With SG4, we obtain for ordered Sr0.5Ca0.5N6 (F222) an E_mix (ref. SrN6 and CaN6, both Fddd) of 1.925 meV per atom.